ωB97M-V/C-PCM//B3LYP-D4 predicts that the reaction in water with reactants CH3COOH and SiF2(OH)(OSiH3) and products SiF2(OH)(OC(O)(CH3)) and SiH3(OH) (purely implicit solvation in pure water, undissociated molecules at 1 M) (remark: checked against only a few measurements) has a change in Gibbs energy on reaction at 25 °C of 35.4 kJ/mol. HSE06 on r²SCAN geometries predicts that In2O3 (space group Ia-3) with 4.17% of the O atoms replaced by Cl (1.9×10²¹ cm⁻³) (periodically repeated neutral dopants, lattice constants fixed at the undoped r2SCAN values, no SOC) (remark: not checked against measurements) has a shift of the valence band maximum on doping, referenced to the host atomic cores of -0.064 eV, a remaining spectral weight at the top of the valence band of 95 %, a chlorine character of the valence band edge of 2.0 %, a CBM energy of the doped crystal relative to the pristine CBM, after alignment at the host cores of -0.188 eV, an unfolded spectral weight of the conduction band minimum of 97 % and a chlorine character of the conduction band edge of 1.7 %.